Computed values

Formula & Space group & Theory & Result \\
\hline
C8H20Cl2CoN4O4 & P-1 & r²SCAN+rVV10 & site moments (Co) 2.55 μB; site moments (Cl) 0.04 μB \\
monoclinic Np1 Pa1 S6 Sr2 & P2_1/c, No. 14 & r²SCAN+rVV10 & site moments (Pa) 0.11 μB; site moments (Np) 3.58 μB \\
monoclinic Ni1 Pt8 W2 & C2/m, No. 12 & r2SCAN & site moments (Ni) 0.94 μB \\
triclinic Cl8 Li2 Re1 Tl1 & P-1, No. 2 & r²SCAN+rVV10 & site moments (Tl) -0.18 μB; site moments (Re) 1.59 μB \\
CoPtNpO6 & P-31c & r²SCAN+U & site moments (Co) 2.61 μB; site moments (Np) 1.17 μB; site moments (O) -0.03 μB \\
monoclinic Ag1 Mn1 Sr1 Te3 & P2_1/m, No. 11 & r²SCAN+rVV10 & site moments (Mn) 4.19 μB \\
trigonal I1 O6 Rb1 Rh1 & P312, No. 149 & r2SCAN & site moments (Rh) 0.49 μB \\
YVGe & P4/nmm & r2SCAN & site moments (Y) 0.21 μB; site moments (V) 0.04 μB \\
cubic perovskite YRh3B & - & r2SCAN & site moments (Rh) 0.19 μB \\
cubic Gd1 Ir1 K2 O6 & Fm-3m, No. 225 & r2SCAN & site moments (Gd) 6.81 μB; site moments (Ir) -0.72 μB; site moments (O) -0.12 μB \\
trigonal Cl1 Eu2 O2 & P-3m1, No. 164 & r2SCAN & site moments (Eu) 6.30 μB; site moments (O) -0.07 μB \\
tetragonal Ge3 Ni12 Rh1 & P4/mmm, No. 123 & r2SCAN & site moments (Rh) 0.97 μB \\
tetragonal Co1 Cr1 Fe4 & P4/mmm, No. 123 & r2SCAN & site moments (Cr) -1.15 μB; site moments (Co) 1.96 μB \\
orthorhombic Ba1 F11 Pa2 & Ibam, No. 72 & r2SCAN & site moments (Pa) 0.40 μB \\
tetragonal Fe1 Ga2 Ni1 Pt4 & P4/mmm, No. 123 & r2SCAN & site moments (Fe) 3.30 μB; site moments (Ni) -0.80 μB; site moments (Pt) 0.05 μB \\
monoclinic Co2 Mn1 Pt8 & C2/m, No. 12 & r2SCAN & site moments (Mn) 4.06 μB; site moments (Co) 2.28 μB \\